DFT results

According to r2SCAN, Sn_Zn-H complex near the a-Al₂O₃/a-InGaZn₄O₇ interface (6.8 Å into the amorphous InGaZn4O7 from interface 1) (remark: one site in one model; one charge is only metastable; the glass itself may hold the carrier; the same calculation in HSE06 missed its lab check) has a defect level (+3/+2) above EV of a-InGaZn₄O₇ of 2.29 eV and a defect level (+3/+1) above EV of a-InGaZn₄O₇ of 1.52 eV.

According to r2SCAN, missing O atom near the interface of amorphous HfO₂ with amorphous InGaZn₄O₇ (0.6 Å into the amorphous InGaZn4O7 from interface 1) (remark: one site in one model; one charge is only metastable; a nearby site is lower; a lower state of another sort isn't counted; includes a wider rearrangement of the stack; a lower structure may be missing; the same calculation in HSE06 missed its lab check) has a defect level (+2/+1) above EV of a-InGaZn₄O₇ of 2.33 eV.